compound & symmetry & system & method & remark & result \\
\hline
a-InGaZnO$_{4}$ at a low density of 4.75 g/cm³ & - & O atom (bonded to 1 In and 2 Ga; 3.95 Å from the defect) at interstitial H (charge +1; as a hydroxyl; nearest metals In at 2.8 Å, In at 2.8 Å, Ga at 2.8 Å, In at 2.9 Å and Ga at 2.9 Å) & HSE06 on r2SCAN geometries & such values missed their lab check; a learned potential made the glass & ¹⁷O quadrupole coupling constant (C_Q) 4.86 MHz \\
amorphous HfO2 with 6.7 OH per nm² & - & reaction TiCl4 → TiCl3* + Cl*, 1.19 nm² cell, gas at 10 Pa & transition-state theory on r2SCAN+rVV10 & this method missed its lab check on sticking probabilities; a lower path may exist; a proton moves first, over the path's highest saddle; includes a surface proton's move; one patch of a glass that a learned potential made; other bonds change too; the adsorbed molecule has a nearly broken bond & base-10 logarithm of the Arrhenius A factor for reaction from the adsorbed precursor state in s⁻¹ at 250 °C 11.9; base-10 logarithm of the unimolecular rate constant from the adsorbed state in s⁻¹ at 250 °C 6.5 \\
molybdenum (Mo) & Im$\bar{3}$m & zirconium on a molybdenum site at a coherent twin boundary (CTB) on (112) & r²SCAN & - & Bader charge of Zr at the site nearest the fault plane 1.23 e; shortest interatomic distance from Zr at the site adjacent to the fault plane (closest site) 2.796 Å; Q$_{Bader}$(Zr), far from the fault 1.20 e; nearest-neighbor distance of Zr far from the fault 2.777 Å; relaxation volume Ω$_{rel}$ in the bulk-like region distant from the fault 4.8 Å3 \\
reaction Co(acac)* → Co(CH3C(O)CHC(CH2)O)* + H* on Co/Si-terminated CoSi(100) & - & acac: acetylacetonate & optB88-vdW//rev-vdW-DF2 & the same calculation in rev-vdW-DF2 missed its lab check & intrinsic activation energy of the surface step, from the adsorbed reactant 0.94 eV \\
overlayer of CO on Si-terminated CoSi$_{2}$(111) & - & 1.12 nm² cell & RPBE//rev-vdW-DF2 & not checked against measurements & average adsorption energy per adsorbate at a coverage of 0.9 nm⁻² (negative if bound) -1.16 eV; average adsorption energy per adsorbate at a coverage of 3.6 nm⁻² (negative if bound) -0.97 eV; average adsorption energy per adsorbate at a coverage of 5.4 nm⁻² (negative if bound) -0.81 eV; average adsorption energy per adsorbate at a coverage of 8.1 nm⁻² (negative if bound) -0.52 eV; average adsorption energy per adsorbate at a coverage of 9.9 nm⁻² (negative if bound) -0.37 eV; average adsorption energy per adsorbate at a coverage of 11.7 nm⁻² (negative if bound) -0.26 eV \\
reaction Ni(acac)* → Ni* + acac* on Si-terminated NiSi2(111) & - & acac: acetylacetonate & rev-vdW-DF2 & this method puts whole depositions too far uphill & surface reaction energy ΔE, each adsorbate in its own cell 0.15 eV \\
Si-doped tetragonal HfO$_{2}$ (P42/nmc) with 9.38% of the cation sites substituted & - & stress-free, one quasi-random Hf29Si3O64 cell & r2SCAN+rVV10 & this method missed its lab check; the polar phase is strongly distorted; the tetragonal cell is distorted, and is tetragonal only on average & ΔE relative to the polar Pca2_1 phase -50.1 meV per formula unit \\
InMe3 adsorbed on Si0.5Ge0.5(100)-(2×1), with one Cl on each dimer atom & - & coverage 0.82 per nm², reacted: split into InCH3Cl (with Cl from the surface, on Si) and C2H6 (unbound), 2 In-C bonds opened and 1 C-C bond formed & HSE06-D3//r2SCAN+rVV10 & not checked against measurements; one random arrangement of the alloy; other products may be lower & reaction energy for chemisorption from the gas, with reaction at the surface (negative = exothermic) -1.91 eV \\
amorphous HfO2 on amorphous SiO2 (model 2) & - & Si atom (bonded to 4 O at 1.60 to 1.62 Å; 4.4 Å into the amorphous SiO2 from the interface) in a stack & PBEsol ΔSCF on HSE06 geometries & atoms' shifts narrowly missed their lab check; one small model of the interface; the frozen core made Si's shifts 12% too large in test molecules & Si 2p chemical shift from the average binding energy in the bulk-like region of the amorphous SiO$_{2}$ -0.20 eV; initial-state ΔBE(Si 2p) vs. mean line in the a-SiO$_{2}$ interior -0.16 eV; final-state term of ΔE$_{B}$(Si 2p) relative to the mean line inside the a-SiO$_{2}$ -0.04 eV \\
OH-covered SiO$_{2}$ (0001) surface (α-quartz model) with 9.7 silanediol-type hydroxyls per nm², counted as OH & - & etch step (*O)2Si(OH)2 + HF(g) + H2O(g) → (*O)SiF(OH)2 + *OH + H2O(g) (HF breaking the Si-O back bond, with H2O as the proton's relay), 1.44 nm² cell & ωB97M-V//r2SCAN+rVV10 & not checked against measurements & co-adsorption energy of both molecules before reaction (negative if bound) -0.92 eV; reaction energy at infinite separation of both reactants and products 0.51 eV; lowest reaction energy found among the sites, separated reactants to separated products -0.23 eV; energy change from the separated reactants to the products as adsorbed, desorption not included -0.06 eV \\
non-crystalline In–Ga–Zn oxide with [In]:[Ga]:[Zn] = 4:2:3 & - & 18 O atoms (those within 4 Å of the defect) at an O vacancy holding one H (charge -1; as H on metal; the missing O was bonded to 2 In and 2 Ga; nearest metals In at 1.5 Å, Zn at 1.7 Å, In at 2.3 Å, Ga at 2.8 Å and Ga at 3.7 Å) & r²SCAN & not checked against measurements; a learned potential made the glass; metals trap two of the electrons, and in HSE06 such forms are almost never as stable as charge +1; without the cell's charged background, about 0.2 eV higher per unit of positive charge & average defect-induced change in the initial-state O 1s binding energy of the same atoms 0.06 eV \\
uncovered W(100) substrate & - & one impact of a neutral 15 eV He atom, incident along the normal, on a line that passes 0.42 Å from W at the top and 1.76 Å from W 1.5 Å below the top, slab at 0 K, depths below the host's highest atom, negative above it & r2SCAN molecular dynamics & one trajectory, not a mean & PE gain (t = 14.7 fs) 1.20 eV; PE gain (t = 17.3 fs) 0.57 eV; PE gain (t = 19.8 fs) 0.25 eV; PE gain (t = 22.3 fs) 0.14 eV; PE gain (t = 24.8 fs) 0.13 eV; PE gain (t = 27.3 fs) 0.15 eV \\
the second transition state in the aqueous cleavage of the B-O bond of [B(OH)3-OSiH3]⁻ (a cluster model of borosilicate glass) by HF with H3O⁺ & - & 3 further explicit waters, etchant at 1 mol/L, its parts already together, dissociative path; at this point: B-F forms and H transfer & ωB97M-V/SMD//B3LYP-D4 & - & IAO partial charge of the central B 0.94 e; IAO partial charge of the leaving oxygen atom -0.91 e; Wiberg bond index (WBI) for the incipient B–F bond 0.27 \\
gas-phase reaction SiMe3(O2CH) → SiHMe3 + CO2 & - & - & transition-state theory on CCSD(T)//PBE0-D3(BJ) & not checked against measurements & log10(k∞/s⁻¹) at 200 °C -13.9; log10(k∞/s⁻¹) at 300 °C -9.2; log10(k∞/s⁻¹) at 400 °C -5.9 \\
the reaction CH3CH2CH2CH* → CH3CH2CH2C* + H* on Ru(10-15) & - & - & optB88-vdW//rev-vdW-DF2 & the same calculation in rev-vdW-DF2 missed its lab check & intrinsic activation energy of the surface step, from the adsorbed reactant 0.16 eV \\
substitutional Co at a site 2.4 Å below the Al(111) surface & - & - & BEEF-vdW on rescaled rev-vdW-DF2 geometries & the same calculation in rev-vdW-DF2 missed its lab check on pure metals; a lower magnetic state may have been missed; reference state: a lower magnetic state may have been missed & segregation energy relative to the equivalent site 4.7 Å below the surface (negative if this site is favored) 0.12 eV \\